Calculated properties

4-layer stack of GaS in AbbA CaaC AccA CbbC stacking, bottom-up stacking notation, uppercase anions by optB86b-vdW (remark: not checked against measurements) => fixed lattice constant (a = a_monolayer) 3.592 Å, electrostatic potential difference (vacuum above minus vacuum below) 0.0 mV, out-of-plane 2D polarization (positive upward) 0.000 pC/m
a parallel bilayer of WSi2N4 sliding from AbBcBbA BcCaCcB to AbBcBbA CaAbAaC stacking, at -4% biaxial strain, sites lettered from the bottom, anions in capitals by rev-vdW-DF2 (remark: not checked against measurements) => lattice parameter fixed to that of the isolated monolayer at the same strain 2.793 Å, change in the electrostatic potential jump, upper minus lower vacuum -174.9 mV, switchable out-of-plane polarization P_2D (half the absolute change in dipole per area) 0.774 pC/m, maximum shear stress along the interlayer sliding path 388 MPa, 2D elastic stiffness c11 (single layer) 703.6 N/m, 2D elastic stiffness c12 (single layer) 234.7 N/m
an α-In2Se3-type monolayer of Ga2Se2Te (Se-Ga-Te-Ga-Se from the bottom), relaxed from a polar start, fourfold metal below and sixfold above by DFT-LDA (remark: not checked against measurements; the polar form is unstable; another form is lower than the polar one) => lattice constant 3.790 Å
bilayer of α-In2Se3-type Al2Te3 (fourfold side down) on α-In2Se3-type Al2Te3 (fourfold side up) sliding from AcBbA BcCaB to AcBbA CaAbC stacking, bottom-up stacking notation, uppercase anions by rev-vdW-DF2 (remark: not checked against measurements) => fixed lattice constant (a = a_monolayer) 4.094 Å, change in the electrostatic potential jump, upper minus lower vacuum 36.6 mV, switchable out-of-plane polarization P_2D (half the absolute change in dipole per area) 0.162 pC/m, 2D elastic stiffness c11 (single layer) 76.6 N/m, 2D elastic stiffness c12 (single layer) 26.4 N/m
CdCl2 on HfSe2 (antiparallel heterobilayer, AbC AcB → AbC BaC sliding), site letters run upward, cations lowercase and anions uppercase, layers constrained to equal in-plane lattice constants by r2SCAN+rVV10 (remark: not checked against measurements) => lattice constant 3.769 Å, in-plane biaxial strain of the HfSe2 layer 0.54 %, in-plane biaxial strain of the CdCl2 layer -1.15 %, change in the electrostatic potential jump, upper minus lower vacuum -14.0 mV, switchable out-of-plane polarization P_2D (half the absolute change in dipole per area) 0.062 pC/m, E_b (AbC AcB stacking) 13.84 meV Å⁻²
antiparallel bilayer of boron phosphide sliding from Ab Ba to Ab Cb stacking, bottom-up stacking notation, uppercase anions by DFT-LDA (remark: not checked against measurements) => fixed lattice constant (a = a_monolayer) 3.181 Å
parallel CdCl2-on-SnSe2 heterobilayer sliding from the AbC AbC to the AbC BcA configuration, site letters run upward, cations lowercase and anions uppercase, layers constrained to equal in-plane lattice constants by rev-vdW-DF2 (remark: not checked against measurements) => lattice constant 3.836 Å, change in the electrostatic potential jump, upper minus lower vacuum -19.4 mV, switchable out-of-plane polarization P_2D (half the absolute change in dipole per area) 0.086 pC/m
ZrS2-supported SnSSe layer (S-Sn-Se bottom to top) under the AbC AcB → AbC BaC sliding transition, site letters run upward, cations lowercase and anions uppercase, layers constrained to equal in-plane lattice constants by DFT-LDA (remark: not checked against measurements) => lattice constant 3.650 Å, change in the electrostatic potential jump, upper minus lower vacuum -93.9 mV, switchable out-of-plane polarization P_2D (half the absolute change in dipole per area) 0.416 pC/m, sliding barrier per cell (AbC AcB start) 23.89 meV per unit cell, interlayer sliding barrier per area (AbC AcB start) 2.071 meV Å⁻², sliding barrier per cell (AbC BaC start) 6.84 meV per unit cell
bilayer of BiTeI (I-Bi-Te from the bottom) on BiTeI (Te-Bi-I from the bottom) sliding from AbC AcB to AbC BaC stacking, bottom-up stacking notation, uppercase anions by r2SCAN+rVV10 (remark: not checked against measurements) => fixed lattice constant (a = a_monolayer) 4.352 Å, magnitude of the electrostatic potential step across a lone BiTeI layer on this lattice 0.380 V, change in the electrostatic potential jump, upper minus lower vacuum -4.9 mV, switchable out-of-plane polarization P_2D (half the absolute change in dipole per area) 0.021 pC/m, interlayer binding energy 12.56 meV Å⁻², barrier height along the sliding path 16.54 meV per unit cell
bilayer of HfSSe (Se-Hf-S from the bottom) on GaSe sliding from AbbA BaC to AbbA CbA stacking, site letters run upward, cations lowercase and anions uppercase, layers constrained to equal in-plane lattice constants by r2SCAN+rVV10 (remark: not checked against measurements) => lattice constant 3.720 Å, in-plane biaxial strain of the GaSe layer -0.84 %, biaxial strain, HfSSe layer with Se-Hf-S ordering from the bottom 0.89 %, magnitude of the electrostatic potential step across a lone HfSSe layer on this lattice 0.071 V, change in the electrostatic potential jump, upper minus lower vacuum -44.0 mV, switchable out-of-plane polarization P_2D (half the absolute change in dipole per area) 0.195 pC/m
6-layer WS2 stacked AbA BcB AbA CaC BcB CaC from bottom to top, bottom-up stacking notation, uppercase anions by DFT-LDA (remark: not checked against measurements) => fixed lattice constant (a = a_monolayer) 3.131 Å, electrostatic potential difference (vacuum above minus vacuum below) 76.2 mV, out-of-plane 2D polarization (positive upward) 0.675 pC/m
parallel-oriented bilayer of GaSe-type AlTe sliding with AbbA BccB as the initial and AbbA CaaC as the final stacking, bottom-up stacking notation, uppercase anions by rev-vdW-DF2 (remark: not checked against measurements) => fixed lattice constant (a = a_monolayer) 4.087 Å, change in the electrostatic potential jump, upper minus lower vacuum 52.7 mV, switchable out-of-plane polarization P_2D (half the absolute change in dipole per area) 0.233 pC/m, 2D elastic stiffness c11 (single layer) 59.9 N/m, 2D elastic stiffness c12 (single layer) 14.0 N/m
antiparallel bilayer of MoGe2N4 sliding from AbBcBbA BaAcAaB to AbBcBbA CbBaBbC stacking, bottom-up stacking notation, uppercase anions by optB86b-vdW (remark: not checked against measurements) => fixed lattice constant (a = a_monolayer) 3.007 Å, peak interlayer shear stress (out of AbBcBbA BaAcAaB stacking) 1114 MPa
α-In2Se3-type monolayer of GaInTe3 (Te-Ga-Te-In-Te from the bottom), optimized from a polar initial structure, lower metal tetrahedrally and upper metal octahedrally coordinated by r2SCAN+rVV10 => lattice constant 4.225 Å
bilayer of GaSe-type GaInSe2 (Se-In-Ga-Se from the bottom) on GaSe-type GaInSe2 (Se-Ga-In-Se from the bottom) sliding from AbbA BaaB to AbbA CbbC stacking, bottom-up stacking notation, uppercase anions by optB86b-vdW (remark: not checked against measurements) => fixed lattice constant (a = a_monolayer) 3.893 Å
5-layer stack of InSe in AbbA BccB CaaC BccB CaaC stacking, bottom-up stacking notation, uppercase anions by DFT-LDA (remark: not checked against measurements) => fixed lattice constant (a = a_monolayer) 3.951 Å, electrostatic potential difference (vacuum above minus vacuum below) -22.1 mV, out-of-plane 2D polarization (positive upward) -0.196 pC/m
antiparallel bilayer of Sb2Te3 sliding from AbCaB CbAcB to AbCaB AcBaC stacking, bottom-up stacking notation, uppercase anions by DFT-LDA (remark: not checked against measurements) => fixed lattice constant (a = a_monolayer) 4.208 Å, change in the electrostatic potential jump, upper minus lower vacuum -123.2 mV, switchable out-of-plane polarization P_2D (half the absolute change in dipole per area) 0.545 pC/m, barrier height along the sliding path 43.11 meV per unit cell, sliding energy barrier per unit area 2.811 meV Å⁻², maximum shear stress along the interlayer sliding path 594 MPa
bilayer of α-In2Se3-type In2Te3 (fourfold side up) on α-In2Se3-type In2Te3 (fourfold side down) sliding from AbBcA BcAaB to AbBcA CaBbC stacking, bottom-up stacking notation, uppercase anions by r2SCAN+rVV10 (remark: not checked against measurements; a layer's own planes slip at some shifts, so it may keep its form only by symmetry) => fixed lattice constant (a = a_monolayer) 4.324 Å, interlayer binding energy (in AbBcA BcAaB stacking) 17.00 meV/Å², peak interlayer shear stress (out of AbBcA BcAaB stacking) 396 MPa
ZrS2-supported ZrSSe layer (S-Zr-Se bottom to top) under the AbC AcB → AbC BaC sliding transition, site letters run upward, cations lowercase and anions uppercase, layers constrained to equal in-plane lattice constants by rev-vdW-DF2 (remark: not checked against measurements) => lattice constant 3.685 Å, change in the electrostatic potential jump, upper minus lower vacuum -68.0 mV, switchable out-of-plane polarization P_2D (half the absolute change in dipole per area) 0.301 pC/m
bilayer of BiTeBr (Br-Bi-Te from the bottom) on BiTeBr (Te-Bi-Br from the bottom) sliding from AbC AbC to AbC BcA stacking, bottom-up stacking notation, uppercase anions by r2SCAN+rVV10 (remark: not checked against measurements) => fixed lattice constant (a = a_monolayer) 4.276 Å, magnitude of the electrostatic potential step across a lone BiTeBr layer on this lattice 0.798 V, interlayer binding energy (in AbC BcA stacking) 11.84 meV/Å², barrier for layer sliding away from the AbC BcA registry 19.31 meV per unit cell, sliding barrier per area (out of AbC BcA stacking) 1.219 meV/Å², sliding barrier out of AbC AbC stacking 17.93 meV per unit cell
MoSSe bilayer undergoing AbA BcB → AbA CaC interlayer sliding, layers Se-Mo-S (lower) and S-Mo-Se (upper) counted from the bottom, at 2 GPa vertical pressure, sites listed from the bottom up, capitals for anions by r2SCAN+rVV10 (remark: not checked against measurements) => fixed lattice constant (a = a_monolayer) 3.236 Å, magnitude of the electrostatic potential step across a lone MoSSe layer on this lattice 0.741 V, change in the electrostatic potential jump, upper minus lower vacuum 192.1 mV, switchable out-of-plane polarization P_2D (half the absolute change in dipole per area) 0.851 pC/m, barrier height along the sliding path 27.50 meV per unit cell, sliding energy barrier per unit area 3.034 meV Å⁻²
a CuInP2S6-type monolayer of CuAlP2S6, relaxed from a polar start, dipole pointing up by DFT-LDA (remark: not checked against measurements; another form is lower than the polar one) => lattice constant 5.861 Å, thickness between the outermost atomic planes 3.19 Å, out-of-plane 2D polarization (positive upward) 5.22 pC/m, electric potential of the vacuum above relative to the vacuum below 0.590 V
bilayer of GaSe-type GaInS2 (S-Ga-In-S from the bottom) on ZrS2 sliding from AbC AbbA to AbC BccB stacking, site letters run upward, cations lowercase and anions uppercase, layers constrained to equal in-plane lattice constants by optB86b-vdW (remark: not checked against measurements) => lattice constant 3.688 Å, change in the electrostatic potential jump, upper minus lower vacuum -0.8 mV, switchable out-of-plane polarization P_2D (half the absolute change in dipole per area) 0.004 pC/m, peak interlayer shear stress (out of AbC AbbA stacking) 432 MPa
a bilayer of MoSiGeN4 (N-Ge-N-Mo-N-Si-N from the bottom) on MoSiGeN4 (N-Si-N-Mo-N-Ge-N from the bottom) sliding from AbBcBbA BaAcAaB to AbBcBbA CbBaBbC stacking, sites lettered from the bottom, anions in capitals by r2SCAN+rVV10 (remark: not checked against measurements) => fixed lattice constant (a = a_monolayer) 2.942 Å, magnitude of the electrostatic potential step across a lone MoSiGeN4 layer on this lattice 0.527 V, interlayer binding energy (in AbBcBbA BaAcAaB stacking) 29.32 meV/Å², sliding barrier (out of AbBcBbA BaAcAaB stacking) 39.62 meV per unit cell, sliding barrier per area (out of AbBcBbA BaAcAaB stacking) 5.285 meV/Å², sliding barrier (out of AbBcBbA CbBaBbC stacking) 2.25 meV per unit cell
bilayer of MoSiGeN4 (N-Ge-N-Mo-N-Si-N from the bottom) on WSi2N4 sliding from AbBcBbA BcCaCcB to AbBcBbA CaAbAaC stacking, site letters run upward, cations lowercase and anions uppercase, layers constrained to equal in-plane lattice constants by DFT-LDA (remark: not checked against measurements) => lattice constant 2.905 Å, change in the electrostatic potential jump, upper minus lower vacuum -232.5 mV, switchable out-of-plane polarization P_2D (half the absolute change in dipole per area) 1.029 pC/m, sliding barrier (out of AbBcBbA BcCaCcB stacking) 13.75 meV per unit cell, sliding barrier per area (out of AbBcBbA BcCaCcB stacking) 1.881 meV/Å², sliding barrier (out of AbBcBbA CaAbAaC stacking) 8.17 meV per unit cell
bilayer of SnSSe (S-Sn-Se from the bottom) on SnSSe (Se-Sn-S from the bottom) sliding from AcB CbA to AcB AcB stacking, bottom-up stacking notation, uppercase anions by r2SCAN+rVV10 (remark: not checked against measurements) => fixed lattice constant (a = a_monolayer) 3.736 Å, magnitude of the electrostatic potential step across a lone SnSSe layer on this lattice 0.301 V, interlayer binding energy (in AcB AcB stacking) 15.78 meV/Å², sliding barrier (out of AcB AcB stacking) 24.62 meV per unit cell, sliding barrier per area (out of AcB AcB stacking) 2.036 meV/Å², sliding barrier (out of AcB CbA stacking) 11.51 meV per unit cell